Simulation summary

| formula | symmetry | case | theory | remark | result |
|---|---|---|---|---|---|
| rhombohedral Cu3SSbTe3 | R3m | - | SevenNet-0 (machine-learned potential) | - | bulk modulus 43 GPa |
| trigonal Cd3Mg3Se5Te | P3m1 | uniaxially strained by -2.4% along [0001] | vdW-DF2 | - | volume 31 Å³ per atom |
| monoclinic HfSe2Te2Ti | P2/m | uniaxially strained by +2% along [010] | rVV10 | without LO-TO splitting | highest zone-center phonon frequency 228 cm⁻¹ |
| vacancy-ordered double perovskite cesium zirconium bromide | - | - | PET-OMat-S+D3(BJ) (machine-learned potential) | - | longitudinal speed of sound in a polycrystal 2.232 km/s; transverse speed of sound in a polycrystal 1.166 km/s; elastic Debye temperature 117.7 K |